{"compound": "BaCaSr2Te4", "space_group": "P2/m", "method": "r²SCAN+rVV10", "nearest-neighbour Sr–Te distance [Å]": 3.28, "nearest-neighbour Ca–Te distance [Å]": 3.29, "nearest-neighbour Ba–Te distance [Å]": 3.40}
{"compound": "AsBaCs", "space_group": "Pnma", "method": "r²SCAN+rVV10", "nearest-neighbour Ba–As distance [Å]": 3.26, "nearest-neighbour Cs–As distance [Å]": 3.70}
{"compound": "NaCuIn2Se4", "space_group": "I-4", "method": "r²SCAN+rVV10", "nearest-neighbour Cu–Se distance [Å]": 2.43, "nearest-neighbour In–Se distance [Å]": 2.60, "nearest-neighbour Na–Se distance [Å]": 2.75}
{"compound": "Cs2PoSe", "space_group": "Pnma", "method": "r²SCAN+rVV10", "nearest-neighbour Po–Se distance [Å]": 2.96, "nearest-neighbour Cs–Se distance [Å]": 3.56}
{"compound": "C15H18BrNO3", "space_group": "P2_1", "method": "r²SCAN+rVV10", "nearest-neighbour H–O distance [Å]": 0.97, "nearest-neighbour C–H distance [Å]": 1.08, "nearest-neighbour O–N distance [Å]": 1.22, "shortest C–C bond length [Å]": 1.39, "nearest-neighbour C–Br distance [Å]": 1.90}
{"compound": "C3H6BiI2NS2", "space_group": "C2/c", "method": "r²SCAN+rVV10", "nearest-neighbour H–C distance [Å]": 1.09, "nearest-neighbour N–C distance [Å]": 1.32, "nearest-neighbour C–S distance [Å]": 1.73, "nearest-neighbour Bi–S distance [Å]": 2.66, "nearest-neighbour Bi–I distance [Å]": 3.09}
{"compound": "Mg2HfRh3", "space_group": "P4/mmm", "method": "r²SCAN", "nearest-neighbour Mg–Rh distance [Å]": 2.68, "nearest-neighbour Hf–Rh distance [Å]": 2.73}
{"compound": "Hf6O", "space_group": "P-31m", "method": "r²SCAN", "nearest-neighbour Hf–O distance [Å]": 2.26}
{"compound": "C8H10N8O2", "space_group": "P21/c", "method": "r²SCAN+rVV10", "nearest-neighbour H–O distance [Å]": 0.98, "nearest-neighbour H–N distance [Å]": 1.06, "nearest-neighbour C–H distance [Å]": 1.08, "shortest N–N bond length [Å]": 1.29, "nearest-neighbour C–N distance [Å]": 1.33, "shortest C–C bond length [Å]": 1.38}
{"compound": "Cs2CrVS4", "space_group": "Fddd", "method": "r²SCAN+rVV10", "nearest-neighbour V–S distance [Å]": 2.21, "nearest-neighbour Cr–S distance [Å]": 2.34, "nearest-neighbour Cs–S distance [Å]": 3.54}
{"compound": "AgMo2Pd6", "space_group": "P-6m2", "method": "r²SCAN", "shortest Pd–Pd bond length [Å]": 2.65, "nearest-neighbour Mo–Pd distance [Å]": 2.69, "shortest Ag–Ag bond length [Å]": 2.79}
{"compound": "Sc3ZrNi", "space_group": "C2/m", "method": "r²SCAN", "nearest-neighbour Sc–Ni distance [Å]": 2.63, "shortest Zr–Zr bond length [Å]": 3.04}
{"compound": "CuZn2Zr", "space_group": "Cmcm", "method": "r²SCAN", "nearest-neighbour Cu–Zn distance [Å]": 2.47, "nearest-neighbour Zr–Cu distance [Å]": 2.72}
{"compound": "IrNiV", "space_group": "Cm", "method": "r²SCAN", "nearest-neighbour V–Ir distance [Å]": 2.50, "nearest-neighbour V–Ni distance [Å]": 2.52, "nearest-neighbour Ni–Ir distance [Å]": 2.55}
{"compound": "HoK4S8Tb3", "space_group": "R-3m", "method": "r²SCAN+rVV10", "nearest-neighbour Ho–S distance [Å]": 2.75, "nearest-neighbour Tb–S distance [Å]": 2.76, "nearest-neighbour K–S distance [Å]": 3.16}
{"compound": "Ir2SnTe6", "space_group": "C2/m", "method": "r²SCAN+rVV10", "nearest-neighbour Ir–Te distance [Å]": 2.66, "nearest-neighbour Sn–Te distance [Å]": 2.93}
{"compound": "Ga6Mg2Pd", "space_group": "C2/m", "method": "r²SCAN", "nearest-neighbour Pd–Ga distance [Å]": 2.60, "nearest-neighbour Mg–Ga distance [Å]": 3.02}
{"compound": "Fe2PtRh", "space_group": "P4/mmm", "method": "r²SCAN", "nearest-neighbour Fe–Rh distance [Å]": 2.59, "nearest-neighbour Fe–Pt distance [Å]": 2.67}
{"compound": "Ag4Ba2Bi3Sb", "space_group": "P-4m2", "method": "r²SCAN+rVV10", "nearest-neighbour Ag–Bi distance [Å]": 2.79, "nearest-neighbour Ag–Sb distance [Å]": 2.90, "nearest-neighbour Ba–Bi distance [Å]": 3.69}
{"compound": "Br5InSnTl2", "space_group": "Cmc2_1", "method": "r²SCAN+rVV10", "nearest-neighbour Sn–Br distance [Å]": 2.89, "nearest-neighbour In–Br distance [Å]": 3.12, "nearest-neighbour Tl–Br distance [Å]": 3.18}
{"compound": "Ir4P3Sr", "space_group": "P4/mmm", "method": "r²SCAN", "nearest-neighbour Ir–P distance [Å]": 2.32, "nearest-neighbour Sr–P distance [Å]": 3.26}
{"compound": "MoRu4Ti5", "space_group": "P4/mmm", "method": "r²SCAN", "nearest-neighbour Ti–Ru distance [Å]": 2.64, "nearest-neighbour Ti–Mo distance [Å]": 2.70}
{"compound": "Ag6Au2Sb", "space_group": "Immm", "method": "r²SCAN", "shortest Ag–Ag bond length [Å]": 2.83, "nearest-neighbour Ag–Au distance [Å]": 2.90, "nearest-neighbour Ag–Sb distance [Å]": 2.96}
{"compound": "C9H12N4O", "space_group": "P-1", "method": "r²SCAN+rVV10", "nearest-neighbour H–N distance [Å]": 1.04, "nearest-neighbour C–H distance [Å]": 1.09, "nearest-neighbour C–N distance [Å]": 1.16, "nearest-neighbour C–O distance [Å]": 1.24, "shortest C–C bond length [Å]": 1.38}